| compound | symmetry | lab value | method | formation energy [eV per atom] |
|---|---|---|---|---|
| MgSnAsP | No. 24 | - | r2SCANh | -0.4 |
| HgAsP | No. 33 | - | r2SCANh | 0.0 |
| MgBe<sub>4</sub>Se<sub>4</sub>S | No. 160 | - | r2SCAN+rVV10 | -1.1 |
| BaCo(SO<sub>4</sub>)<sub>2</sub> | No. 148 | - | r2SCAN+U | -2.0 |
| calcium scandium silicate garnet | - | - | r2SCAN | -3.5 |
| Ra3Sn2O5S2 | I4/mmm | - | r2SCAN+rVV10 | -2.2 |
| LuWB4 | P6/mmm | - | HSE06 | -0.5 |
| Sc<sub>3</sub>PbBiTe | No. 186 | - | r2SCAN+rVV10 | -0.9 |
| Ir<sub>4</sub>Si<sub>3</sub>As | No. 6 | - | r2SCAN | -0.6 |
| Ti<sub>5</sub>GeN<sub>4</sub> | No. 194 | - | r2SCAN | -1.7 |
| Ag<sub>3</sub>PSe<sub>4</sub> | No. 31 | - | r2SCAN+rVV10 | -0.1 |
| SrZnTaN<sub>3</sub> | No. 9 | - | HSE06 | -0.9 |
| La12Cu6O25 | C2 | - | r2SCAN+U | -2.8 |
| VCrAlB<sub>2</sub> | No. 63 | - | r2SCAN | -0.5 |
| MgSnSb2 | I-42d | - | HSE06 | -0.2 |
| olivine-type lithium nickel phosphate | - | - | r2SCAN+U | -2.3 |
| LiPt<sub>2</sub>Al<sub>4</sub> | No. 166 | - | PBEsol | -0.9 |
| As<sub>2</sub>S<sub>3</sub> (diarsenic trisulfide) | No. 5 | As2S3 (orpiment, P21/c): formation enthalpy = -0.19 eV/atom (298.15 K) | r2SCAN+rVV10 | -0.2 |
| TlBaLaSc<sub>2</sub>Se<sub>2</sub>S<sub>4</sub> | No. 65 | - | r2SCAN | -2.0 |
| KAsTeS | No. 9 | - | r2SCAN+rVV10 | -0.7 |
| alpha-ZrNI | Pmmn | - | rev-vdW-DF2 | -1.5 |
| GaAl<sub>3</sub>Se<sub>6</sub> | No. 1 | - | r2SCAN | -0.9 |
| Mg<sub>2</sub>HfIr<sub>2</sub>Ag | No. 164 | - | r2SCAN | -0.6 |
| TiV<sub>3</sub>B<sub>4</sub> | No. 25 | - | PBEsol | -0.9 |